According to HSE06, V₆MoSe₁₄ (Cm, monoclinic) has a computed energy band gap of 0.4 eV.
According to r2SCANh, CaUZr₂₂O₂₄N₁₆ (Pm, monoclinic) has a computed energy band gap of 2.6 eV.
According to DD-r2SCANH with spin-orbit coupling, ScSbS₃ (R-3, rhombohedral) has a computed energy band gap of 1.4 eV.
According to DD-r2SCANH with spin-orbit coupling, Cs₂CaP₂S₆ (P2₁/c, monoclinic) has a computed energy band gap of 5.1 eV.
At the HSE06 level, LiCuP₂N₄ (Pc, monoclinic) shows a computed energy band gap of 4.7 eV.
According to HSE06, SrCaSiO₄ (calcium strontium orthosilicate) (Pnma, orthorhombic) has a computed energy band gap of 5.7 eV.
According to r2SCAN, ScMgV₂Al₃ (P-6m2, hexagonal) has a computed energy band gap of 0.0 eV.
According to r2SCAN, CeThO₄ (I4₁/amd, tetragonal) has a computed energy band gap of 2.2 eV.